First-principles data

amorphous-phase Ga₂O₃, Ga atom (bonded to 5 O; 3.62 Å from the defect) at interstitial H (charge -1; as H on metal; nearest metals Ga at 1.7 Å, Ga at 1.8 Å, Ga at 2.6 Å, Ga at 2.9 Å and Ga at 3.2 Å) by LAK on r²SCAN geometries (remark: such values missed their lab check; a learned potential made the glass; usually not the lowest form at this charge) => ⁷¹Ga QCC (C_Q) 20.0 MHz
amorphous In-Ga-Zn-O (In:Ga:Zn = 2:1:2), Ga atom (bonded to 4 O; 3.36 Å from the defect) at interstitial H (charge -1; as H on metal; nearest metals Ga at 1.6 Å, Ga at 1.9 Å, Zn at 3.1 Å, In at 3.1 Å and Ga at 3.4 Å) by LAK on r²SCAN geometries (remark: such values missed their lab check; a learned potential made the glass; usually not the lowest form at this charge; includes a lasting rearrangement of the glass) => ⁷¹Ga QCC (C_Q) -19.1 MHz
amorphous Ga-Zn-O with Ga:Zn = 2:1, Ga atom (bonded to 5 O at 1.87 to 2.03 Å), non-defective cell, melt-quench realization 7 by LAK on r²SCAN geometries (remark: such values missed their lab check; a learned potential made the glass) => ⁷¹Ga QCC (C_Q) 28.1 MHz
amorphous In-Ga-Zn-O (In:Ga:Zn = 3:2:1), Ga atom (bonded to 4 O; 3.93 Å from the defect) at interstitial H (charge +1; as a hydroxyl; nearest metals Ga at 2.3 Å, Zn at 2.5 Å, Ga at 2.7 Å, In at 2.7 Å and Ga at 3.0 Å) by LAK on r²SCAN geometries (remark: such values missed their lab check; a learned potential made the glass) => ⁷¹Ga QCC (C_Q) -18.1 MHz
amorphous In-Ga-Zn-O (In:Ga:Zn = 2:3:1), Ga atom (bonded to 4 O at 1.82 to 1.89 Å) (the lower in coupling of 2 such), non-defective cell, melt-quench realization 7 by r²SCAN with semicore states (remark: such values missed their lab check; a learned potential made the glass) => ⁷¹Ga QCC (C_Q) 16.5 MHz
amorphous Ga-Zn-O with Ga:Zn = 1:1, Ga atom (bonded to 4 O at 1.82 to 1.92 Å), non-defective cell, melt-quench realization 5 by r²SCAN with semicore states (remark: such values missed their lab check; a learned potential made the glass) => ⁷¹Ga QCC (C_Q) 14.0 MHz
amorphous In-Ga-Zn-O (In:Ga:Zn = 1:4:1), Ga atom (bonded to 4 O; 3.74 Å from the defect) at an O vacancy (charge +2; the missing O was bonded to 2 Ga and 1 Zn; nearest metals Zn at 2.0 Å, Ga at 2.3 Å, Ga at 2.6 Å, In at 3.0 Å and Ga at 3.7 Å) by LAK on r²SCAN geometries (remark: such values missed their lab check; a learned potential made the glass; includes a lasting rearrangement of the glass) => ⁷¹Ga QCC (C_Q) 27.2 MHz
amorphous In-Ga-Zn-O (In:Ga:Zn = 1:3:2), Ga atom (bonded to 4 O at 1.82 to 2.00 Å), non-defective cell, melt-quench realization 6 by LAK on r²SCAN geometries (remark: such values missed their lab check; a learned potential made the glass) => ⁷¹Ga QCC (C_Q) 26.5 MHz
amorphous In-Ga-Zn-O (In:Ga:Zn = 1:2:1), Ga atom (neighbours O at 1.82, 1.88 and 1.94 Å; H at 1.60 Å; nearest metal Zn at 3.15 Å; 1.6 Å from the defect) at an O vacancy holding one H (charge +1; as H on metal; the missing O was bonded to 1 In, 1 Ga and 1 Zn; nearest metals Ga at 1.8 Å, Zn at 2.3 Å, In at 2.6 Å, Ga at 3.2 Å and Zn at 3.3 Å) by HSE06 on r²SCAN geometries (remark: such values missed their lab check; a learned potential made the glass) => ⁷¹Ga QCC (C_Q) -18.3 MHz, EFG tensor asymmetry 0.67
amorphous Ga-Zn-O with Ga:Zn = 5:1, Ga atom (bonded to 5 O; 3.54 Å from the defect) at an O vacancy holding one H (charge +1; as H on metal; the missing O was bonded to 3 Ga; nearest metals Ga at 1.6 Å, Ga at 2.0 Å, Ga at 3.0 Å, Ga at 3.1 Å and Zn at 3.3 Å) by LAK on r²SCAN geometries (remark: such values missed their lab check; a learned potential made the glass; includes a lasting rearrangement of the glass) => ⁷¹Ga QCC (C_Q) 26.1 MHz
amorphous In-Ga oxide (In:Ga = 1:5), Ga atom (bonded to 5 O; 3.25 Å from the defect) at interstitial H (charge -1; as H on metal; nearest metals Ga at 1.6 Å, In at 2.3 Å, Ga at 3.0 Å, In at 3.1 Å and Ga at 3.2 Å) by LAK on r²SCAN geometries (remark: such values missed their lab check; a learned potential made the glass; usually not the lowest form at this charge; the sign means little, as η is near 1) => ⁷¹Ga QCC (C_Q) -7.9 MHz
amorphous In-Ga oxide (In:Ga = 1:2), Ga atom (bonded to 5 O; 3.56 Å from the defect) at an O vacancy (charge 0; the missing O was bonded to 1 In and 2 Ga; nearest metals Ga at 1.5 Å, In at 1.9 Å, Ga at 2.4 Å, In at 3.2 Å and Ga at 3.6 Å) by r²SCAN (remark: such values missed their lab check; a learned potential made the glass) => ⁷¹Ga QCC (C_Q) -12.2 MHz, EFG tensor asymmetry 0.81